Computed values

[r²SCAN] tetragonal Mg2ZrPt5 [I4/mmm, tetragonal]: states at the Fermi level = 0.33 per eV per atom
[r²SCAN+rVV10] monoclinic Li3CeTh2Te6 [C2/m, monoclinic]: states at the Fermi level = 0.67 per eV per atom
[r²SCAN] Zr6CO2N3 [C2/m]: states at the Fermi level = 0.36 per eV per atom
[r²SCAN] monoclinic MnNi4Ge [C2/m, monoclinic]: states at the Fermi level = 0.47 per eV per atom
[r²SCAN] orthorhombic Mg5AuIn2 [Pbam, orthorhombic]: states at the Fermi level = 0.35 per eV per atom
[r²SCAN] URu2Zn [P4/mmm]: states at the Fermi level = 0.49 per eV per atom
[r²SCAN] NiPdCuGa [I-4m2]: states at the Fermi level = 0.27 per eV per atom
[r²SCAN+rVV10] TiNbS4 [C2/m]: states at the Fermi level = 0.39 per eV per atom
[r²SCAN] monoclinic La2ZnIn2 [C2/m, monoclinic]: states at the Fermi level = 0.50 per eV per atom
[r²SCAN+rVV10] K3CeU3Se8 [R-3m]: states at the Fermi level = 0.32 per eV per atom
[r²SCAN] orthorhombic Ag2Au2Al [Cmc2_1, orthorhombic]: states at the Fermi level = 0.28 per eV per atom
[r²SCAN] tetragonal LiRhGa5 [P4/mmm, tetragonal]: states at the Fermi level = 0.34 per eV per atom
[r²SCAN] rhombohedral YAg2Au4Al [R-3m, rhombohedral]: states at the Fermi level = 0.26 per eV per atom
[r²SCAN] tetragonal Ca4Au5In [P4/mmm, tetragonal]: states at the Fermi level = 0.58 per eV per atom
[r²SCAN] tetragonal VMo4Ir5 [P4/mmm, tetragonal]: states at the Fermi level = 0.59 per eV per atom
[r²SCAN] rhombohedral La3Ir2 [R-3, rhombohedral]: states at the Fermi level = 0.80 per eV per atom